Simulation summary

We ran r²SCAN+rVV10 on the (110) surface of K3NaSn2S6 [C2/m] and found that its surface energy per unit area is 0.4 J m⁻².
When MnYGe [P4/nmm, tetragonal] is calculated with DFT-r2SCAN, the mass per unit volume is 5.98 g/cm³, the energy relative to competing phases is -47 meV per atom, the cohesive energy (E_coh) is 4.46 eV per atom and the density of states at the Fermi energy is 0.25 per eV per atom.
When a (221) slab of CuNb6Te [Pm-3, cubic] is calculated with DFT-r2SCAN, the vacuum work function is 3.7 eV.
When BaSi2O5 [Cmce, orthorhombic] is calculated with DFT-r2SCAN, the shear modulus is 37 GPa and the modulus of elasticity in tension is 100 GPa.
When Co4Sc5Li2Na [P4/mmm, tetragonal] is calculated with DFT-r2SCAN (remark: the magnetic order is undecided), the net magnetic moment μ is 0.1 μB/atom.
When Os4ThSb12 [Im-3, cubic] is calculated with r²SCAN+rVV10, the formation enthalpy is -0.2 eV per atom.
We ran DFT-r2SCAN on Ru2Ag2O7 [Imma, orthorhombic] and found that its formation enthalpy is -0.7 eV per atom.
When Zr21Lu6C26 [Fm-3m, cubic] is calculated with DFT-r2SCAN, the net magnetic moment μ is 0.0 μB/atom.
We ran DFT-r2SCAN on AlFe3Si2P [Pmma, orthorhombic] (remark: the magnetic order is undecided) and found that its max. atomic moment is 0.21 μB, its net magnetization is 0.00 T, its modulus of the electron spin polarization P(EF) is 0.00 % and its ferromagnetic stabilization energy relative to the lowest competing magnetic order is 0.0 meV per magnetic atom.
When the (10-17) surface of BaYS2 [R-3m] is calculated with DFT-r2SCAN, the vacuum work function is 1.9 eV.
When ZnY2BaO5 [Pnma, orthorhombic] is calculated with r²SCAN+rVV10, the formation enthalpy is -3.2 eV per atom.
When the (130) surface of Zr3Ni [Cmcm] (no spin) is calculated with DFT-r2SCAN, the surface energy per unit area is 1.7 J m⁻².